Simulation summary

DFT-r2SCAN predicts that Co2Ir3Al4 (Pmmm) (spins parallel) has a mean density of states in a window of roughly ±0.4 eV centred on E_F of 0.544 states/eV per atom, a spin polarization around the Fermi energy of -45.25 % and a maximum local spin moment of 2.209 μ_B.
DFT-PBEsol predicts that Fe2Co4Si3Ge (Pmm2) (+2% uniaxial strain along [001]) has a longest Si bond length in the first coordination shell of 2.554 Å and an average transverse strain of -0.497 %.